The (010) surface of Mg5CdS6 in C2/m (11.1 Å film) was studied in r²SCAN+rVV10+SOC (remark: doubtful: it includes the strain energy of another functional's geometry), where its surface formation energy equals 1.14 J m-2.
The (111) surface of Rh6Al2B in Fm-3m (13.5 Å film) was studied in PBEsol, where its surface formation energy equals 2.17 J m-2.
Pd8AuSn6(10-11) surface in No. 148 (12.4 Å film) was studied in HSE06 (remark: doubtful: it includes the strain energy of another functional's geometry), where its surface formation energy equals 1.08 J m-2.
NpIr2Si2(100) surface in No. 129 (8.2 Å film) was studied in PET-OMat-S (machine-learned potential) (remark: not the ground state), where its surface formation energy equals 1.67 J m-2.